ZnInAlSe4 [I-4] by r2SCAN and r2SCAN+rVV10 -> total (electronic + ionic) dielectric constant 9
Zn2OSe [#122] by r²SCAN -> total (electronic + ionic) dielectric constant 11
CrO2F2 (chromyl fluoride) [#14] by r2SCAN and r2SCAN+rVV10 -> total (electronic + ionic) dielectric constant 5
pseudowollastonite (calcium metasilicate) [#15] by r²SCAN -> total (electronic + ionic) dielectric constant 9; vs experiment: CaSiO3 (wollastonite, P-1): static permittivity = 6